Computed values

We ran DFT (r2SCAN) on La3TeO9B (#173) and found that its highest phonon frequency is 1336 cm-1, its highest longitudinal phonon frequency at gamma is 1336 cm-1, its mean phonon frequency is 389 cm-1, its Debye temperature of the mean phonon frequency is 747 K, its widest phonon gap is 316 cm-1 and its zero point energy is 72.4 meV/atom.